compound; symmetry; method; result
Rb3Mn2Br4Cl3; Immm; HSE06; calculated smallest direct gap 5.15 eV
tetragonal Cs3MnH5; I4/mcm, No. 140; HSE06; calculated smallest direct gap 3.44 eV
hexagonal RbPbSb; P63mc, No. 186; HSE06; "calculated smallest direct gap 0.82 eV; calculated band gap including spin-orbit coupling 0.27 eV; calculated SOC-corrected minimum direct gap 0.30 eV"
monoclinic Sr2CrBr6; P21/c, No. 14; HSE06; calculated smallest direct gap 2.96 eV